Calculated properties

LAK on r2SCAN geometries predicts that an O atom (neighbours Ga at 1.80 Å (which has 3 O), Ga at 1.84 Å (4 O), Zn at 2.00 Å (4 O); 2.81 Å from the defect) at an O vacancy (charge +1; the missing O was bonded to 2 Ga and 1 Zn; nearest metals Ga at 1.7 Å, Ga at 1.7 Å, Zn at 2.1 Å, Zn at 3.6 Å and Zn at 3.8 Å) in amorphous gallium zinc oxide with an atomic Ga:Zn ratio of 2:1 (remark: a learned potential made the glass; this form is never the stable one in HSE06) has an atomic s spin population ρs in the PAW sphere of 0.004 electrons and a p-projected spin density integrated over the atomic PAW sphere of 0.051 electrons.
PBEsol (partly with r2SCAN force constants) + T-matrix and Boltzmann transport predicts that Pd on Zn's site in wurtzite ZnO [P63mc] (charge +1, 3 unpaired electrons, no free-carrier scattering, 1e20 defects/cm³, averaged over directions) (remark: the same calculation in r2SCAN missed its lab check on dopants that give free carriers; the defect's scattering is probably a little low; leaves out scattering by the defect's spin or reorientation) has a decrease in the lattice contribution to the thermal conductivity at 300 K of 35 % and an added lattice thermal resistivity Δ(1/κL) at 300 K of 12 m K/kW.
PBEsol on r2SCAN+rVV10 geometries predicts that Lu replacing Al at the 180° (10-10) DW in wurtzite-phase AlN (IDB* (zigzag) domain wall, total defect charge q = 0, one per 185 Å² of wall area) (remark: not checked against measurements) has a defect binding energy at the domain wall, where positive values favour binding of 0.058 eV and a magnitude of ΔE between the domains on either side of the wall of 0.000 eV.
HSE06 gives a complex of substitutional C on the Al site and substitutional F on the O site in alpha-Al2O3 [#167] (charge +3, spin 1/2, about C1 symmetry, nucleus: F with 2 Al at 1.86 to 1.87 Å, part of the defect, 2.78 Å from the atom with the most spin) (remark: in a test radical the isotropic part was over 25% off the all-electron value) a smallest-magnitude ¹⁹F HFC tensor principal component of 0.85 MHz, a principal fluorine-19 hyperfine coupling of intermediate magnitude of -7.32 MHz, a largest-magnitude principal value of the ¹⁹F hyperfine tensor of -7.58 MHz and a core-polarisation correction to a_iso(¹⁹F) of 0.00 MHz.
PBEsol predicts that the Pd solute atom at the (110) surface of cubic Mo [#229] (unreconstructed vicinal (5 4 -1) surface, steps along [1-11], terrace width 11.5 Å, one Pd per 8.1 Å of step length, Pd substituting for a surface-layer Mo atom at the foot of the step) has a z − z(unrelaxed step edge) of -1.96 Å, an in-plane offset Δx from the unrelaxed step edge in the step-down direction of 1.51 Å and a shortest palladium-molybdenum distance of 2.66 Å.
PBEsol gives Sb5 cluster on Ir(111) (non-reacted adsorption configuration) (remark: the same calculation in r2SCAN+rVV10 missed its lab check) a total energy difference, heaped or upright configuration minus flat-lying configuration of 3.25 eV.
r2SCAN predicts that an O atom (bonded to 1 In and 3 Zn; 2.81 Å from the defect) at an O vacancy holding two H (charge +2; as one H on metal and a hydroxyl; the missing O was bonded to 3 In and 1 Zn; nearest metals In at 2.0 Å, Zn at 2.3 Å, In at 2.4 Å, In at 2.8 Å and Zn at 2.8 Å) in amorphous 2:1:3 indium-gallium-zinc oxide (remark: not checked against measurements; a learned potential made the glass; without the cell's charged background, about 0.2 eV higher per unit of positive charge; with the core hole its sign may differ) has an initial-state O 1s core-level shift (CLS) from the mean O binding energy in the defect-free film of -0.28 eV and an initial-state ΔBE(O 1s) vs. the same atom without the defect of 0.24 eV.
a mean-field microkinetic model on r2SCAN+rVV10//rev-vdW-DF2 (worse than guessing on published processes) gives thermal ALD of NiAl on Al-terminated NiAl(100) from Ni(CH2CHCH2)2, then Al(CH3)3, then H2 (doses: 10 Pa for 2 s then 100 Pa for 10 s then 100 Pa for 10 s, with 5 s purges) (remark: this model missed its lab check; growth from the precursor alone may be false; the model has no sink for the precursor's carbon, so any that stays limits growth; the cycles deposit an excess of the co-reactant's metal, with solid C favoured; the co-reactant alone keeps depositing its own metal) a net growth per cycle (GPC) of Al at 400 °C of 69 atoms/nm² and a net growth per cycle (GPC) of Ni at 400 °C of 0.0050 atoms/nm².